Computed values

transition-state theory on r2SCAN+rVV10 predicts that the reaction MoF6 → MoF5* + F* at a full inhibitor layer of butylphosphonic acid (bound by BuPO3H2 → PC4H10O3* + ½ H2; 5.4 per nm²) on clean W(110) surface (A = 1.48 nm², P = 10 Pa) (remark: not checked against measurements; each molecule is taken to wait as the bound ion; from a constrained structure, not a true saddle; the adsorbed precursor is ionized, so this holds only at about one per cell; the inhibitors move aside, over an unknown barrier; the product can fall back, so it assumes a further step that takes 1 s; the top may be a constrained point on the way into the layer; with estimated vibrations) has a log10 of the net rate per site in s⁻¹, ignoring competing reactions (250 °C) of -9.5, a log10 of the net rate per site in s⁻¹, ignoring competing reactions (400 °C) of -7.7 and a log10 of the net rate per site in s⁻¹, ignoring competing reactions (550 °C) of -6.6.
transition-state theory on ωB97M-V//r2SCAN+rVV10 predicts that the reaction Hf(NMe2)4 → HfC8H24N4(H)* (in which the surface's O-H bond parts, with what it took from the surface in brackets; Hf(NMe2)4 = tetrakis(dimethylamido)hafnium) at a full inhibitor layer of 1-octanethiol (bound by OctSH + OH* → C8H17S* + H2O; 4.2 per nm²) on a-HfO$_2$ with an OH site density of 6.7 sites/nm² (A = 1.19 nm², P = 10 Pa) (remark: not checked against measurements; from a constrained structure, not a true saddle; one patch of a glass that a learned potential made; with estimated vibrations) has a log10 of the rate constant of the reaction from the adsorbed state in s⁻¹ (250 °C) of -24.6.
r2SCAN+rVV10 predicts that the reaction [C2H5O]* + Ru(chd)(CO)3 → [C2H5O]Ru(chd)(CO)2* + CO (Ru(chd)(CO)3 = tricarbonyl(1,3-cyclohexadiene)ruthenium) at a full inhibitor layer of ethanol (bound by EtOH → C2H5O* + ½ H2; 6.7 per nm²) on clean (100)-oriented TiN surface (simulation cell cross-section 1.78 nm²) (remark: not checked against measurements; from a constrained structure, not a true saddle; its electronic state is in doubt) has an activation barrier (from the adsorbed state) of 5.63 eV.
r2SCAN+rVV10 predicts that bis(N,N'-diisopropylacetamidinato)manganese adsorbed on a-SiO$_2$ with an OH site density of 4.1 sites/nm² (simulation cell cross-section 1.45 nm²) (remark: not checked against measurements; one patch of a glass that a learned potential made; the slab has a lower form) has a molecular adsorption energy (negative if bound) of -1.78 eV.
transition-state theory on rev-vdW-DF2//r2SCAN+rVV10 predicts that the reaction Co(CO)3(NO) → Co(CO)2(NO)* + CO* at a full inhibitor layer of aniline (bound by aniline → C6H6N* + ½ H2; 5.4 per nm²) on clean Cu(111) surface (A = 1.48 nm², P = 10 Pa) (remark: not checked against measurements; a surface atom is drawn up, over an unknown barrier; an unconfirmed saddle; the product can fall back, so it assumes a further step that takes 1 s; with estimated vibrations) has a log10 of the net rate per site in s⁻¹, ignoring competing reactions (150 °C) of -37.2, a log10 of the net rate per site in s⁻¹, ignoring competing reactions (250 °C) of -32.6 and a log10 of the net rate per site in s⁻¹, ignoring competing reactions (350 °C) of -29.4.
RPBE//r2SCAN+rVV10 predicts that the reaction CH3O3S* → CH3O2S* + O* at a full inhibitor layer of methanesulfonic acid (bound by MeSO3H → CH3SO3* + ½ H2; 5.9 per nm²) on clean Mo(110) surface (simulation cell cross-section 1.54 nm²) (remark: r2SCAN+rVV10 missed its lab check on layers' densities and losses; the products may lie far above their lowest places) has a reaction energy (to the adsorbed products) of 0.42 eV.
transition-state theory on r2SCAN+rVV10 gives bis(hexafluoroacetylacetonato)copper adsorbed on a full inhibitor layer of aniline (bound by aniline → C6H6N* + ½ H2; 1.9 per nm²), less one molecule per cell, on clean Ru(0001) surface (A = 1.57 nm², P = 10 Pa) (remark: not checked against measurements; with estimated vibrations) a log10 of the equilibrium fractional coverage by the intact molecule, ignoring reactions (250 °C) of 0.0.
transition-state theory on optB88-vdW//r2SCAN+rVV10 gives the reaction Ru(EtCp)2 → C14H17Ru* + H* (by C-H scission; Ru(EtCp)2 = bis(ethylcyclopentadienyl)ruthenium) at a full inhibitor layer of trimethoxy(propyl)silane (bound by Si(nPr)(OMe)3 → SiC6H15O3* + ½ H2; 1.4 per nm²) on bare Co(0001) (1.47 nm² cell, gas at 10 Pa) (remark: not checked against measurements; an unconfirmed saddle; assumes that the H is carried off; the inhibitors move aside, over an unknown barrier; with estimated vibrations) a log10 of the net rate per site in s⁻¹, ignoring competing reactions (150 °C) of 2.0, a log10 of the net rate per site in s⁻¹, ignoring competing reactions (250 °C) of 1.4 and a log10 of the net rate per site in s⁻¹, ignoring competing reactions (350 °C) of 1.0.
HSE06-D3(BJ)//r2SCAN+rVV10 predicts that the reaction Si-H* + GeCl4 → Si-Cl* + GeHCl3 on H-passivated Si(110) with a single H bonded to every outermost Si atom (simulation cell cross-section 1.25 nm²) (remark: not checked against measurements) has a reaction energy (from the separated reactants to the adsorbed products) of -0.88 eV, a reaction energy (from the separated reactants to the separated products) of -0.44 eV and a desorption energy of the gaseous product of 0.44 eV.